{"compound": "InGaZnO4 (amorphous)", "system": "O atom (bonded to 1 Ga and 2 Zn; to 1 In, 1 Ga and 2 Zn without the defect; 2.76 Å from the defect) at interstitial H (charge -1; as a hydroxyl; nearest metals Zn at 2.3 Å, Ga at 2.5 Å, Zn at 2.8 Å, Ga at 2.9 Å and Ga at 3.2 Å)", "method": "r2SCAN meta-GGA", "remark": "such values missed their lab check; a learned potential made the glass; it may ionize in a larger cell; metals trap two of the electrons, and in HSE06 such forms are almost never as stable as charge +1; includes a lasting rearrangement of the glass; the sign means little, as η is near 1", "oxygen-17 quadrupolar coupling C_Q [MHz]": 5.60, "asymmetry parameter η of the electric field gradient tensor": 0.96}
{"compound": "amorphous phase of MgSiO3", "system": "reaction Mg-O + HF → Mg-F + H-O of one molecule with one Mg-O bond, at one 3.05 Å bond picked as typical, with the attacked Mg bonded to 5 O, and the leaving O to 2 Si at angles of 77° and 149° to the bond", "method": "r2SCAN+rVV10", "remark": "barely checked against measurements; a learned potential made the glass; other bonds change too; probably about 0.2 eV too low, to judge by coupled cluster on molecules; the search is unsure in glasses with a metal; the attacked bond doesn't fully break", "E_act with respect to the molecule's most favorable state next to the bond [eV]": 1.06}
{"compound": "gas-phase reaction AlCl3 + N2H4 → Al(NH2NH)Cl2 + HCl", "method": "collision-limit rate theory on PBE0-D3(BJ)//ωB97X-D3(BJ)", "remark": "the same calculation in ωB97M-V missed its lab check on rates; no saddle was found, and the real rate may be far lower; the pair may be trapped as a complex; a second search found a slower path, over a saddle", "upper bound on log10(k∞/cm³ molecule⁻¹ s⁻¹) at 100 °C": -15.7, "upper bound on log10(k∞/cm³ molecule⁻¹ s⁻¹) at 200 °C": -14.4, "upper bound on log10(k∞/cm³ molecule⁻¹ s⁻¹) at 300 °C": -13.5, "upper bound on log10(k∞/cm³ molecule⁻¹ s⁻¹) at 400 °C": -12.8}
{"compound": "one added water molecule (whole or as two hydroxyls) in amorphous In-Zn oxide (In:Zn = 2:1)", "system": "at a site beside a void where it rests at charge 0 as two hydroxyls, with O bonded to Zn at 1.94 Å, In at 2.24 Å, and O bonded to Zn at 2.10 Å, In at 2.21 Å, In at 2.25 Å, Fermi level at the conduction band minimum, against water vapour", "method": "HSE06 (relaxed in HSE06)", "remark": "a learned potential made the glass; not checked against measurements, and a related check on crystals missed; without dispersion; one site in one model", "formation energy at charge 0 [eV]": -2.12}
{"compound": "germanium (Ge)", "system": "F_i–F_i, in its lowest form at each charge", "method": "DD-r2SCAN", "lowest eigenvalue of the elastic dipole tensor in charge state 0 (positive for lattice expansion) [eV]": 2.2, "middle principal value of the elastic dipole tensor Pij at q = 0 (positive = expands the crystal) [eV]": 2.5, "highest principal component of the elastic dipole tensor, P_max (charge state 0, positive for expansion of the host) [eV]": 19.4}
{"compound": "Cl-covered Si(100)-p(2×1) with all dimers doubly occupied (one Cl per dimer Si)", "system": "C atom (in C7H6O; bonded to 3 C) of reacted benzaldehyde (inserted into a surface Si-Si bond), coverage 0.85 per nm²", "method": "PBEsol ΔSCF on r2SCAN+rVV10 geometries", "remark": "its lab check passed, but had no case like this; other products may be lower", "C 1s core ionization energy (relative to the vacuum level of the surface with no adsorbate, calibrated using one experimental peak) [eV]": 289.70}
{"compound": "oxygen vacancy in amorphous Ga2O3", "system": "Fermi level at the conduction band minimum, against ½O2", "method": "DD-PBE0", "remark": "a learned potential made the glass; not checked against measurements", "standard deviation across samples of the minimum formation energy over all sites, charge +2 [eV]": 0.40, "standard deviation across samples of the minimum formation energy over all sites, charge 0 [eV]": 0.17}
{"compound": "2H-phase MoSe2 (P63/mmc) with 3.12% Ta-for-Mo substitution (dopant concentration 5.0×10²⁰ cm⁻³)", "system": "bulk layered crystal, periodic array of neutral dopants, at the undoped r2SCAN+rVV10 lattice, no spin-orbit coupling", "method": "r2SCAN on r2SCAN+rVV10 geometries", "remark": "the same calculation in HSE06 missed its lab check", "theoretical change in Eg with doping (host-like valence edge to host-like conduction edge) [eV]": -0.025}